First-principles data

With r2SCAN, we obtain for Sr5Au2O7 (C2/m) a shear modulus of 40 GPa and an E-modulus of 105 GPa.